Within HSE12s, GaHfSc2 (No. 123) is found to have a density of states within about 0.2 eV of the Fermi level of 0.771 states/eV per atom. RhNbSe2Te2 (Pm) was studied in rev-vdW-DF2, where its density of states within about 0.2 eV of the Fermi level equals 0.207 states/eV per atom. Co3Zn (No. 166) was studied in HSE06, where its density of states within about 0.2 eV of the Fermi level equals 0.364 states/eV per atom, its spin polarisation near the Fermi level equals -41.76 % and its largest spin moment on one atom equals 2.016 μB. Within MS-B86bl, CuPt4 (100) (No. 87) (9.1 Å slab) is found to have a density of states within about 0.2 eV of the Fermi level of 1.481 states/eV per atom. Co2TaTi (110) (No. 123) (8.0 Å slab) was studied in HSEsol, where its density of states within about 0.2 eV of the Fermi level equals 0.492 states/eV per atom. Within r2SCAN, Ni3W4 (010) (No. 8) (4.0 Å slab) (remark: doubtful: the cell's symmetry or starting geometry may have kept it from a lower structure) is found to have a density of states within about 0.2 eV of the Fermi level of 1.200 states/eV per atom. Within r2SCAN, the (010) surface of Pd5Au4Ag2 (P-1) (4.8 Å film) (remark: doubtful) is found to have a density of states within about 0.2 eV of the Fermi level of 0.748 states/eV per atom. The (110) surface of MgTaPt2 (P4/mmm) (12.1 Å film) was studied in r2SCAN+SOC, where its density of states within about 0.2 eV of the Fermi level equals 0.581 states/eV per atom. The (11-20) surface of Hf2AlC MAX phase (P63/mmc) (8.1 Å film) was studied in HSE12, where its density of states within about 0.2 eV of the Fermi level equals 0.442 states/eV per atom. B4Mn3 (100) (No. 71) (7.3 Å slab) was studied in PBEsol, where its density of states within about 0.2 eV of the Fermi level equals 0.660 states/eV per atom, its spin polarisation near the Fermi level equals -4.21 % and its largest spin moment on one atom equals 2.917 μB. Within r2SCAN, the (110) surface of TiCoNiZn (F-43m) (4.1 Å film) is found to have a density of states within about 0.2 eV of the Fermi level of 0.650 states/eV per atom. Within HSE06, MoV (110) (No. 221) (12.9 Å slab) is found to have a density of states within about 0.2 eV of the Fermi level of 0.684 states/eV per atom. TaVCrC2 (R3m) was studied in HISS, where its density of states within about 0.2 eV of the Fermi level equals 0.525 states/eV per atom. Within PBEsol, Al2Ca3Si2 (100) (No. 71) (10.2 Å slab) is found to have a density of states within about 0.2 eV of the Fermi level of 0.770 states/eV per atom. Within r2SCAN, FN2Sr2 (010) (No. 15) (8.4 Å slab) is found to have a density of states within about 0.2 eV of the Fermi level of 0.464 states/eV per atom. Co2Hf3Rh (100) (No. 65) (9.0 Å slab) was studied in SG4, where its density of states within about 0.2 eV of the Fermi level equals 0.685 states/eV per atom. Pd2SnU2 (100) (No. 127) (3.7 Å slab) was studied in r2SCAN, where its density of states within about 0.2 eV of the Fermi level equals 1.082 states/eV per atom, its spin polarisation near the Fermi level equals 45.82 % and its largest spin moment on one atom equals 2.613 μB. Within r2SCAN, the (110) surface of Ta4W3Mo4 (C2/m) (13.3 Å film) is found to have a density of states within about 0.2 eV of the Fermi level of 0.662 states/eV per atom. PtU (No. 166) was studied in r2SCAN, where its density of states within about 0.2 eV of the Fermi level equals 1.387 states/eV per atom, its mean Fermi velocity equals 3.376 10⁵ m/s, its spin polarisation near the Fermi level equals 16.97 % and its largest spin moment on one atom equals 1.618 μB. Cr5W (100) (No. 12) (8.6 Å slab) was studied in optPBE-vdW, where its density of states within about 0.2 eV of the Fermi level equals 0.964 states/eV per atom. The (11-20) surface of SrLaZn2Si2 (P-3m1) (4.2 Å film) was studied in PBEsol, where its density of states within about 0.2 eV of the Fermi level equals 0.997 states/eV per atom. Within r2SCAN, CrN4Ti3 (11-20) (No. 166) (7.4 Å slab) is found to have a density of states within about 0.2 eV of the Fermi level of 0.318 states/eV per atom, a spin polarisation near the Fermi level of 16.76 % and a largest spin moment on one atom of 3.198 μB. MoPt4W (110) (No. 123) (7.8 Å slab) was studied in HISS+SOC, where its density of states within about 0.2 eV of the Fermi level equals 0.588 states/eV per atom. A (001) film of Ni2Al5 (about 10 Å thick) was studied in PBEsol, where its density of states within about 0.2 eV of the Fermi level equals 0.391 states/eV per atom. Within PBEsol, a film with its surfaces parallel to the (100) planes of Ni7Pd5 (~12 Å thick ({10-12} of the parent hexagonal lattice), outermost Pd replaced by Fe) is found to have a density of states within about 0.2 eV of the Fermi level of 1.495 states/eV per atom, a spin polarisation near the Fermi level of -77.21 % and a largest spin moment on one atom of 3.018 μB. CaSb2Zn2 (010) (No. 38) (12.9 Å slab) was studied in r2SCAN, where its density of states within about 0.2 eV of the Fermi level equals 0.079 states/eV per atom. Within vdW-DF3-opt1, Mo2Ru5 (11-20) (No. 166) (6.7 Å slab) is found to have a density of states within about 0.2 eV of the Fermi level of 1.227 states/eV per atom. CaGa3Rh (No. 107) was studied in HSE06, where its density of states within about 0.2 eV of the Fermi level equals 0.425 states/eV per atom. Within HSE06, a (010) film of VHf3NbC5 (about 9 Å thick (on the ordered crystal's own axes), with Ti for the outermost Nb) is found to have a density of states within about 0.2 eV of the Fermi level of 0.213 states/eV per atom. Within LDA, AlAs2Ga (No. 44) is found to have a density of states within about 0.2 eV of the Fermi level of 0.390 states/eV per atom. HfSi2Zr (110) (No. 123) (10.6 Å slab) was studied in PBEsol (remark: doubtful), where its density of states within about 0.2 eV of the Fermi level equals 0.247 states/eV per atom. Within r2SCAN+D3(BJ), the (10-10) surface of Mg3Y2Au4 (P-3m1) (12.3 Å film) (remark: doubtful: the cell's symmetry or starting geometry may have kept it from a lower structure) is found to have a density of states within about 0.2 eV of the Fermi level of 0.514 states/eV per atom.